## atom of silicon replacing nickel at the coincidence interface joining the (110) face of NiAl to the (0001) face of ruthenium, lowest-energy site, 1 solute atom per 0.93 nm², 8:15 coincidence of surface unit cells, 30° in-plane rotation, Ru strained by -0.2% and -2.2%
r²SCAN results
remark: an idealized interface, with no sites tried inside the Ru
distance from the Si solute to the nearest Ni atom: 2.25 Å
distance from the Si solute to the nearest Ru atom: 2.30 Å
distance from the Si solute to the nearest Al atom: 2.59 Å
QTAIM charge of the Si solute: -0.33 e
Voronoi cell volume of the Si solute: 12.6 Å^3